Calculations on O-vacancy defect in low-density a-InGaZnO4 (5.24 g cm⁻³) (N = 168 atoms, sample 4, E_F − E_CBM = 0, with respect to ½O2) with DD-PBE0 (remark: a learned potential made the glass; not checked against measurements) yield a formation energy E^f[X^q] of the lowest-energy site, q = +2 of 3.30 eV and a formation energy E^f[X^q] of the lowest-energy site, q = 0 of 2.68 eV.